DFT results

With r²SCAN+U, we obtain for BaCo2O4 (space group I-4) a cell volume per atom of 16 A^3/atom.

Calculations on MgH2 (space group P63/mmc) with r²SCAN yield a mass density of 1.64 g/cm³, a decomposition energy ΔE$_{d}$ (compound minus competing phases) of 245 meV/atom and a cohesive energy of 2.15 eV/atom. Experiment gives MgH2 (P42/mnm) a density of 1.45 g/cm³ and a cohesive energy of 658.3 kJ/mol (enthalpy of atomisation at 298 K).

With r²SCAN+rVV10, we obtain for SrPd$_{2}$Cd$_{2}$ (space group I4/mmm) a shear modulus of 19 GPa and an elastic modulus (E) of 52 GPa.

With r²SCAN, we obtain for Hf3Ga2 (space group P4/mbm) a computed VBM–CBM gap of 0.0 eV.

Calculations on tricobalt boride (space group Pnma) with r²SCAN yield a net magnetic moment μ of 1.1 μB per atom. In the lab, it shows a saturation moment per atom of 0.84 μB (Fe3C type, bulk magnetic measurements).

With r²SCAN+U, we obtain for α′-NaV$_{2}$O$_{5}$ a largest local moment of 0.39 μB, a saturation magnetic polarisation J$_{s}$ of 0.00 T and an energy gain of the FM state over the most stable alternative spin configuration of -8 meV per magnetic atom.

Calculations on Ag(BF$_{4}$)F (space group C2/c) with r²SCAN yield a largest local moment of 0.49 μB, a saturation magnetic polarisation J$_{s}$ of 0.00 T and an energy gain of the FM state over the most stable alternative spin configuration of -92 meV per magnetic atom.

Calculations on NiTcF$_{6}$ (space group R$\bar{3}$) with r²SCAN+U yield a largest local moment of 1.74 μB, a saturation magnetic polarisation J$_{s}$ of 0.12 T and an energy gain of the FM state over the most stable alternative spin configuration of -25.5 meV per magnetic atom.

With r²SCAN, we obtain for GdRhIn$_{2}$ (space group Cmcm) a mass density of 9.30 g/cm³, a decomposition energy ΔE$_{d}$ (compound minus competing phases) of -25 meV/atom, a cohesive energy of 4.27 eV/atom and a density of states at the Fermi level of 0.48 per eV per atom.

With r²SCAN+rVV10, we obtain for Ag$_{2}$ZnSe$_{2}$ (space group P$\bar{4}$m2) an E$_{form}$ of -0.3 eV/atom.

Calculations on NbNiSn (space group P6$_{3}$/mmc) (without spin polarization) with r²SCAN yield a mass density of 9.11 g/cm³, a cohesive energy of 4.94 eV/atom and a density of states at the Fermi level of 0.44 per eV per atom.

With HSE06, we obtain for AuIrS2 (space group P2/c) a computed VBM–CBM gap of 0.0 eV.